DFT results

Formula, Space group, Functional, Bandgap calculated with spin–orbit coupling (SOC) [eV]
ScCoNiSn, F-43m, r2SCAN, 0.00
Sc3HfNi8, R3m, r2SCAN, 0.00